Ru11Pt [#25], iron atom occupying a ruthenium lattice site (FeRu) (site 1 of 7), Fe doping level: 4.55% / DFT (PBE) (remark: doubtful) / net spin moment of the cell 1.774 μB
manganite (HMnO2), fluorine atom occupying an oxygen lattice site (FO) (3-fold site), 1 of 16 replaced / DFT (PBEsol) (remark: doubtful: the moment doesn't fit the electron count, so bands are partly filled on this k-mesh) / net spin moment of the cell 0.653 μB / largest spin moment on one atom 3.468 μB
Si2N2O (disilicon dinitride oxide) [#36], neutral silicon vacancy (VSi), cell size N_atoms = 30 / DFT (PBEsol) / net spin moment of the cell 4 μB / largest spin moment on one atom 0.357 μB
Sr2TiMoO6 [#87], iron atom occupying a titanium lattice site (FeTi), 1 of 4 replaced / DFT (PBE) (remark: doubtful) / net spin moment of the cell 1.864 μB
theta-alumina, zirconium atom occupying an aluminum lattice site (ZrAl) (4-fold site), 1 of 12 replaced / DFT (PBE) / net spin moment of the cell 0.999 μB
CaH2O2, neutral calcium vacancy (VCa) in a sheet, cell size N_atoms = 35 / r2SCAN meta-GGA / net spin moment of the cell 2 μB / largest spin moment on one atom 0.264 μB
Sc2O2S (scandium oxysulfide) [#194], neutral scandium vacancy (VSc), cell size N_atoms = 30 / DFT (PBEsol) (remark: doubtful) / net spin moment of the cell 0.920 μB
PdNi [#166], zinc atom occupying a nickel lattice site (ZnNi), 1 of 16 replaced / DFT (PBEsol) (remark: doubtful) / net spin moment of the cell 15.2 μB
hexagonal lanthanum oxide, fluorine atom occupying an oxygen lattice site (FO) (6-fold site), 11.1% F doping, -1% biaxial strain in the (0001) plane / DFT (PBEsol) (remark: doubtful) / net spin moment of the cell 0.130 μB / largest spin moment on one atom 0.004 μB
GeSi5N8 [Pm], neutral Si vacancy (site 2 of 5), 28-atom cell / DFT (PBE) (remark: doubtful: the moment doesn't fit the electron count, so bands are partly filled on this k-mesh) / net spin moment of the cell 1.735 μB / largest spin moment on one atom 0.638 μB
tetragonal PbVO3, hydrogen atom occupying an oxygen lattice site (H_O) (1-fold site), 1 of 18 replaced / DFT (PBEsol) / net spin moment of the cell 1.011 μB / largest spin moment on one atom 1.623 μB
Na3BN2 [P21/c], Si substituting for B, 1 in 4 / PBE+D3(BJ) / net spin moment of the cell 0.944 μB / largest spin moment on one atom 0.552 μB
YN (yttrium nitride) [#194], neutral yttrium vacancy (VY), cell size N_atoms = 48 / DFT (PBEsol) (remark: doubtful: the moment doesn't fit the electron count, so bands are partly filled on this k-mesh) / net spin moment of the cell 1.426 μB / largest spin moment on one atom 0.073 μB
ordered Sn0.4Si0.6C [#160], neutral silicon vacancy (VSi) (site 3 of 3), cell size N_atoms = 30 / DFT (PBEsol) (remark: doubtful: the moment doesn't fit the electron count, so bands are partly filled on this k-mesh) / net spin moment of the cell 0.701 μB / largest spin moment on one atom 0.268 μB
LiBr [I4/mmm], Se substituting for Br, under +2% of biaxial strain in the (001) plane, 1 in 16 / revPBE / net spin moment of the cell 1 μB / largest spin moment on one atom 0.683 μB
Mg3SSeTe [P3m1], Al substituting for Mg (next to 1 S and 3 Se), 1 in 12 / DFT (PBEsol) (remark: doubtful) / net spin moment of the cell 0.216 μB / largest spin moment on one atom 0.019 μB
CaF2 [Fm-3m], neutral Ca vacancy, 24-atom cell / WC / net spin moment of the cell 2 μB / largest spin moment on one atom 0.191 μB
Sr2H3I [#164], neutral copper at an interstitial site (Cu_i), cell size N_atoms = 24 / HSE06 hybrid DFT (remark: doubtful) / net spin moment of the cell 0.000 μB / largest spin moment on one atom 0.000 μB
ordered Sn0.5Si0.5O2 [#20], gallium atom occupying a tin lattice site (GaSn), 1 of 4 replaced / SCAN / net spin moment of the cell 1 μB / largest spin moment on one atom 0.146 μB
ordered Cd0.5Zn0.5O [#160], phosphorus atom occupying an oxygen lattice site (PO) (next to 3 Cd and 1 Zn), 1 of 14 replaced / DFT (PBE) / net spin moment of the cell 1.074 μB / largest spin moment on one atom 0.267 μB
ordered Ga0.25Al0.75N [#156], neutral aluminum vacancy (VAl) (site 1 of 3), cell size N_atoms = 32 / DFT-LDA (remark: doubtful: the moment doesn't fit the electron count, so bands are partly filled on this k-mesh) / net spin moment of the cell 1.625 μB / largest spin moment on one atom 0.365 μB
CdTi2SnO6 [#146], vanadium atom occupying a tin lattice site, 1 of 4 replaced / DFT (PBEsol) / net spin moment of the cell 3.001 μB
ordered Ge0.1Si0.9 [#160], gallium atom occupying a silicon lattice site (GaSi) (site 5 of 9), 1 of 36 replaced / DFT-LDA (remark: doubtful) / net spin moment of the cell 0.000 μB / largest spin moment on one atom 0.000 μB
InAs (indium arsenide) [#44], neutral arsenic vacancy (VAs), +2.25% biaxial strain in the (110) plane, 32-atom supercell / r2SCAN meta-GGA (remark: doubtful: the moment doesn't fit the electron count, so bands are partly filled on this k-mesh) / net spin moment of the cell 0.750 μB / largest spin moment on one atom 0.066 μB
Cd2Mn3Te5 [#8], bismuth atom occupying a manganese lattice site (BiMn) (site 3 of 3), 1 of 9 replaced / r²SCAN+rVV10 (remark: not the ground state) / net spin moment of the cell 39 μB / largest spin moment on one atom 4.447 μB
Pb4Ti2Sb2O13 [#44], neutral antimony vacancy (VSb), cell size N_atoms = 42 / AM05 (remark: doubtful: the moment doesn't fit the electron count, so bands are partly filled on this k-mesh) / net spin moment of the cell 1.863 μB / largest spin moment on one atom 0.415 μB
K2PdBr4 (potassium tetrabromopalladate(II)) [#123], copper atom occupying a palladium lattice site (CuPd), Cu doping level: 25% / DFT (PBE) / net spin moment of the cell 1 μB / largest spin moment on one atom 0.448 μB
VNiSi [#216], neutral nickel self-interstitial (Ni_i), cell size N_atoms = 24 / DFT (PBE) / net spin moment of the cell 6.866 μB / largest spin moment on one atom 0.894 μB
Al2AsSb [C222], neutral Al vacancy (site 1 of 2), 24-atom cell / r2SCAN meta-GGA (remark: doubtful) / net spin moment of the cell 0.269 μB / largest spin moment on one atom 0.038 μB
rock-salt strontium oxide [#225], nitrogen atom occupying an oxygen lattice site (NO), 1 of 16 replaced / DFT-LDA / net spin moment of the cell 1 μB
LuSH [P4/nmm], neutral H vacancy, 24-atom cell / r²SCAN+D3(BJ) (remark: doubtful: the moment doesn't fit the electron count, so bands are partly filled on this k-mesh) / net spin moment of the cell 0.852 μB / largest spin moment on one atom 0.028 μB
GaAlNP [P3m1], Pb substituting for Al (3-fold site), 1 in 8 / revPBE+D3(BJ) (remark: doubtful) / net spin moment of the cell 0.000 μB / largest spin moment on one atom 0.000 μB